Computed values

r²SCAN+rVV10 shifted to the HSE06 gap gives AgBr6K4 (P4/mnc) a refractive index at 589 nm (E ⊥ c) of 1.15 and a refractive index along the c axis at 589 nm of 0.11.
r²SCAN+U gives Mn(SO4)Cl (C2/c) an electron mass 2° off the [101] direction of 2.1 m0.
r²SCAN+rVV10 shifted to the HSE06 gap gives AgITe3 (Pmna) a refractive index n (λ → ∞) of 3.00, a high-frequency dielectric constant of 9.00, a n(589 nm) of 3.79, a double refraction at long wavelengths of 0.571, a double refraction for 589 nm light of 1.160 and an E_onset (direct absorption, α = 1/μm) of 1.97 eV.
r2SCAN predicts that Ge8La3Sr (P-4m2) has a L* of 77, an a* of 4, a b* of 4 and a CIE 1976 a,b chroma of 6.
r2SCAN gives La2Rh3RuSb4 (P-4m2) a mean net atomic charge of La from Bader analysis of 1.58 e, a mean net atomic charge of Ru from Bader analysis of -0.57 e, a mean net atomic charge of Rh from Bader analysis of -0.89 e and a mean net atomic charge of Sb from Bader analysis of 0.02 e.
r²SCAN+rVV10 gives C10H15CuN3O4 (P-1) a me* (DOS) of 15 m0, a NC (300 K) of 1.5e+21 cm⁻³, an energy difference from the first conduction band to the next with the same spin of 1.51 eV, a mh* of 40 m0, a valence band DOS mass of 16 m0 and an effective density of states for holes at room temperature of 1.6e+21 cm⁻³.
r2SCAN predicts that Ni2PdTa (I4/mmm) (remark: metallic, and in good metals electrons carry most of the heat) has a B/G ratio of 2.49, a longitudinal acoustic velocity of 5.32 km s⁻¹, a shear sound velocity of 2.72 km s⁻¹, an average acoustic velocity of 3.05 km s⁻¹, a θD of 385 K and a glass limit of κ_lat of 1.1 W/m·K.
HSE06 gives C20H22N2O10S2Zn (C2/m) a calculated band gap of 3.62 eV.
r²SCAN+rVV10 shifted to the HSE06 gap predicts that C10H9ClN2O6 (P-1) has a refractive index n (λ → ∞) of 1.75, a high-frequency dielectric constant of 3.05, a n(589 nm) of 1.79, a double refraction at long wavelengths of 0.240, a double refraction for 589 nm light of 0.276 and an Abbe number (νd) of 21.
r2SCAN gives Co2GeLa2 (C2/c) a Ge 4s electron count per atom (filled states) of 1.4, a band center ε_4s − EF of occupied Ge states of -8.64 eV, a Ge 4p electron count per atom (filled states) of 3.0 and a band center ε_4p − EF of occupied Ge states of -2.54 eV.
r²SCAN+rVV10 shifted to the HSE06 gap gives Br8Ga2KLi (R-3) an E_onset (direct absorption, α = 1/μm) of 4.77 eV, a calculated onset energy in excess of the band gap Eg of 0.01 eV, an E_onset (direct absorption, α = 10/μm) of 5.15 eV, a direct-transition absorption coefficient α(589 nm) of 0.00 per μm and an ideal solar cell efficiency η (thickness L = 0.5 μm, direct absorption) of 0.0 %.
r2SCAN predicts that CaFeSc3 (Pm-3m) has an ε2 at 3 eV excluding the intraband (Drude) term of 9.8 and an ε2 at 5 eV excluding the intraband (Drude) term of 4.7.
r²SCAN+rVV10 predicts that CaLa2P (R-3m) has a plasma energy ħω_p of 1.83 eV, an RMS Fermi velocity of 3.57 ×10⁵ m/s, a bulk resistivity × electron mean free path of 56.4 ×10⁻¹⁶ Ω m², a lowest Drude plasma frequency of 0.25 eV, a max. plasma freq. of 2.24 eV and a product of resistivity and electron mean free path along the most favourable axis of 38.1 ×10⁻¹⁶ Ω m².
r²SCAN+rVV10 predicts that AmTe2Tl (R-3m) has a formation enthalpy of -1.03 eV per atom.
r2SCAN gives AlPdY4Zn2 (R-3m) a G of 35.8 GPa, a Young's modulus (Y) of 92.1 GPa, a negative ratio of transverse to axial strain of 0.29, a density of 5.71 g/cm3, an incompressibility K of 71.9 GPa and a universal anisotropic index of 0.53.
r²SCAN shifted to the HSE06 gap gives monoclinic Ba2BiO6Sb an E_onset (direct absorption, α = 1/μm) of 3.96 eV, a calculated onset energy in excess of the band gap Eg of 1.15 eV, an E_onset (direct absorption, α = 10/μm) of 3.98 eV, a direct-transition absorption coefficient α(589 nm) of 0.00 per μm and an ideal solar cell efficiency η (thickness L = 0.5 μm, direct absorption) of 0.0 %.
r2SCAN predicts that HoInPt4 (F-43m) has a G of 60.3 GPa, a Young's modulus (Y) of 163 GPa, a negative ratio of transverse to axial strain of 0.35, a density of 16.2 g/cm3, an incompressibility K of 182 GPa and a universal anisotropic index of 0.56.
r²SCAN+rVV10 gives Ac3S6Sb (Cmc21) a mean Bader basin volume V_Bader of Ac of 24.9 Å^3, a mean Bader basin volume V_Bader of Sb of 25.3 Å^3 and a mean Bader basin volume V_Bader of S of 32.5 Å^3.
r²SCAN+rVV10 gives C16H12N2 (P21/c) a mean Bader basin volume V_Bader of C of 9.5 Å^3, a mean Bader basin volume V_Bader of H of 6.3 Å^3 and a mean Bader basin volume V_Bader of N of 16.3 Å^3.
r2SCAN predicts that CuSe2Y (P-421m) has an effective mass of electrons in the (001) plane of 0.48 m0 and an electron effective mass along the c axis of 0.27 m0.
r2SCAN predicts that Mo4Nb (C2/m) has a volume of 16.0 Å³ per atom.
r2SCAN gives VRhGa2 (P4/mmm) a magnetic moment per atom of 0.00 μ_B/atom.
r2SCAN gives Hf5MnN6 (C2/m) a formation enthalpy of -1.71 eV per atom.
r²SCAN+U predicts that CaZnCo2F8 (Cmmm) has an EFG Vzz (Ca) of 2.94 ×10²¹ V/m², a Ca quadrupolar asymmetry parameter ηQ of 0.16, a magnitude of CQ(Ca) of 2.90 MHz, a frequency of the uppermost Ca NQR line of 0.621 MHz, an EFG Vzz (Zn) of 0.93 ×10²¹ V/m² and a Zn quadrupolar asymmetry parameter ηQ of 0.65.
r2SCAN predicts that NiPt3Y4 (Pm) has a mean net atomic charge of Y from Bader analysis of 1.68 e, a mean net atomic charge of Ni from Bader analysis of -1.20 e and a mean net atomic charge of Pt from Bader analysis of -1.85 e.
r²SCAN+rVV10 gives Fr5HF4 (I4/m) a volume of 28.9 Å³ per atom.
r2SCAN gives FeBeSi (I4mm) an E_above_hull of 17 meV atom⁻¹, a cohesive energy of the solid of 4.63 eV per atom and a density of 5.40 g/cm3. Experiment gives FeBeSi (Γ) a density of 5.13 g/cm³.
r²SCAN+rVV10 gives Al2As4Ba3 (Pnma) a DOS-weighted average of E − E_VBM over occupied As 4p states of -1.76 eV.
r2SCAN gives B7Cu3IO13 (F-43c) a formation enthalpy of -2.05 eV per atom.
r²SCAN+U predicts that SrNi2Sn2O7 (I4/mmm) has a Ni 3d electron count per atom (filled states) of 8.2, a DOS-weighted average of E − E_VBM over occupied Ni 3d states of -2.59 eV, a Sn 5s electron count per atom (filled states) of 0.6, a DOS-weighted average of E − E_VBM over occupied Sn 5s states of -6.94 eV, a Sn 5p electron count per atom (filled states) of 0.9 and a DOS-weighted average of E − E_VBM over occupied Sn 5p states of -4.39 eV.
r2SCAN predicts that Mg2NiSc (I4/mmm) has a G of 26.7 GPa, a Young's modulus (Y) of 69.6 GPa, a negative ratio of transverse to axial strain of 0.30, a density of 3.36 g/cm3, an incompressibility K of 53.9 GPa and a universal anisotropic index of 4.5.
r²SCAN+U predicts that AlVSbO6 (P42nm) has a me* (DOS) of 6.4 m0, a NC (300 K) of 4.1e+20 cm⁻³, an energy difference from the first conduction band to the next with the same spin of 0.28 eV, a mh* of 12 m0, a valence band DOS mass of 20 m0 and an effective density of states for holes at room temperature of 2.2e+21 cm⁻³.